Computed values

| Crystal | Symmetry | Case | Theory | Remark | Result |
|---|---|---|---|---|---|
| rock-salt lead selenide | Fm$\bar{3}$m, no. 225 | Ti interstitial ($\mathrm{Ti_{i}}$) | r2SCAN+rVV10 with HSE06 band edges | a lower state may be missing; a charge may not be stable; such peaks were too low in GaN; this method missed its lab check on levels | emission maximum assuming radiative hole capture by a center of charge +3 0.30 eV |
| corundum (aluminum oxide) | - | Hf–Hf defect pair ($\mathrm{Hf_{Al}}$–$\mathrm{Hf_{Al}}$), charge 0, spin 1, about Ci symmetry, nucleus: Al with 6 O at 1.77 to 2.03 Å, 3.32 Å from the atom with the most spin, mean of 2 alike | HSE | the ground state is unsure; the isotropic part lacks core polarization | smallest-magnitude principal value of the ²⁷Al hyperfine tensor 13.2 MHz; intermediate-magnitude principal value of the ²⁷Al hyperfine tensor 13.4 MHz; principal ²⁷Al hyperfine coupling of largest magnitude 16.1 MHz |
| VN | P-6m2 | Hf migration by the vacancy mechanism, on V's site, paired with a vacancy of V | optB86b-vdW on r2SCAN geometries | not checked against measurements; a structure wasn't relaxed in its final electronic state | vacancy–solute binding energy, positive for attraction 0.83 eV |
| non-crystalline InGaZnO$_4$ | - | O atom (bonded to 1 In, 2 Ga and 1 Zn; 3.59 Å from the defect) at interstitial H (charge -1; as H on metal; nearest metals Ga at 1.7 Å, Zn at 1.7 Å, Zn at 2.7 Å, Ga at 3.3 Å and Ga at 3.3 Å) | r²SCAN | such values missed their lab check; a learned potential made the glass; usually not the lowest form at this charge; includes a lasting rearrangement of the glass | oxygen-17 quadrupolar coupling C_Q 2.73 MHz; electric-field-gradient (EFG) asymmetry η 0.78 |
| (101)-oriented alpha-cristobalite SiO$_2$ with 4.9 Q3 Si-OH surface sites per nm² | - | band of the rock of CH3 bonded to N (the 2nd highest in wavenumber of 3 such; 3 modes per cell) at the reacting site after the step Ge-O-H* + Hf(NMe2)4 → Ge-O-Hf(NMe2)3* + HNMe2 (earlier: GeCl4 binds at O-H and loses Cl as HCl, then H2O replaces the grafted group's Cl with OH, releasing HCl (three times)), 1.6 nm² per periodic cell | GGA-PBEsol | such values missed their lab check in r2SCAN+rVV10; the product may have lower forms | intensity-weighted band centre (harmonic) 1104 cm⁻¹ |
| Si-terminated ZrSi$_2$(021) slab with H substituted at one Si site 5.6 Å below the surface | - | axes c < a < b, H sits at the side of the vacancy, whose formation is included | RPBE on rescaled rev-vdW-DF2 geometries | the same calculation in rev-vdW-DF2 missed its lab check on pure metals | substitution energy of H for Si, H from gaseous ½ H$_2$, Si returned to solid Si 1.60 eV |
| AlSb | F-43m | W on Al's site, charge +1, 2 unpaired electrons, no free-carrier scattering, 1e20 defects/cm³ | PBEsol (partly with r2SCAN force constants) + T-matrix and Boltzmann transport | the same calculation in r2SCAN missed its lab check on dopants that give free carriers; leaves out scattering by the defect's spin or reorientation | average defect scattering rate of 0.5 THz phonons from mass contrast alone 0.17 ns⁻¹; average defect scattering rate of 1 THz phonons from mass contrast alone 8.0 ns⁻¹; average defect scattering rate of 1.5 THz phonons from mass contrast alone 70 ns⁻¹; average defect scattering rate of 2 THz phonons from mass contrast alone 26 ns⁻¹; average defect scattering rate of 3 THz phonons from mass contrast alone 8.2 ns⁻¹ |
| bilayer of BiTeBr (Te-Bi-Br from the bottom) on BiTeBr (Br-Bi-Te from the bottom) sliding from AcB CaB to AcB AbC stacking | - | anion positions in capital letters, lowest atomic plane first | LDA | the same calculation in r2SCAN+rVV10 missed its lab check | width of a shear domain wall in the Frenkel–Kontorova model 2.23 nm |
| the gas-phase ion-pair formation e⁻ + MnCp(CO)(OH2) → MnCp(CO)⁻ + H2O⁺ + e⁻ | - | - | r2SCAN-D4//ωB97X-D3(BJ) | not checked against measurements; a ground state's spin is unsure | thermochemical reaction threshold ΔE(0 K) 11.71 eV |
| otherwise adsorbate-free InSb(110) surface | - | reaction Cl* + H* → HCl(g) (recombinative desorption) at two bonded surface atoms (In-Cl and Sb-H), in-plane supercell area 1.80 nm² | HSE06-D3(BJ)//r2SCAN+rVV10 | r2SCAN+rVV10 missed its lab check on barriers | activation energy E$_a$ 1.22 eV; reverse barrier height with respect to the products in their adsorbed state 0.69 eV |
| fluorinated (110) surface of rutile SnO$_2$ bearing 9.3 F atoms per nm² | - | reaction Sn(HCOO)3* + F* + HCOOH(g) → Sn(HCOO)4* + HF(g) at a top Sn atom (originally bonded to 5 O and 1 F), 1.29 nm² slab cell | rev-vdW-DF2//r2SCAN+rVV10 | not checked against measurements; a state may be metastable; sensitive to the slab's thickness | reaction energy of the ligand's uptake 1.27 eV |
| scandium trialuminide | Pm$\bar{3}$m, no. 221 | random distribution of Ru on the Al sublattice, concentration 4% on the aluminum sublattice, 2.9 per 100 sites overall | GGA-PBEsol | - | calculated density 3.32 g/cm^3; volume change relative to the perfect crystal with the same number of lattice sites (uncertainty at least 0.5 percentage points) -0.8 % |